DFT results

At the DFT-r2SCAN level, an O atom (bonded to 1 In and 2 Ga; 2.93 Å from the defect) at an O vacancy holding two H (charge 0; as two H on metals; the missing O was bonded to 3 Zn; nearest metals Zn at 1.6 Å, Zn at 2.1 Å, Zn at 2.3 Å, Zn at 3.1 Å and In at 3.7 Å) in InGaZnO₄ (amorphous, quench rate = 270 K/ps) (remark: not checked against measurements; a learned potential made the glass; with the core hole its sign may differ) shows an initial-state O 1s binding-energy shift (relative to its element's mean in the defect-free film) of -0.52 eV and an initial-state O 1s binding-energy shift (relative to the same atom without the defect) of -0.04 eV.
According to DFT-r2SCAN, an O atom (bonded to 3 Ga; 2.78 Å from the defect) at an O vacancy holding two H (charge 0; as two H on metals; the missing O was bonded to 3 Ga; nearest metals Ga at 1.9 Å, Ga at 2.0 Å, Ga at 2.4 Å, Ga at 3.3 Å and Ga at 3.4 Å) in amorphous Ga-Zn-O with Ga:Zn = 2:1 (remark: such values missed their lab check; a learned potential made the glass) has a quadrupole coupling C_Q of ¹⁷O of 5.80 MHz and a field-gradient asymmetry η of 0.17.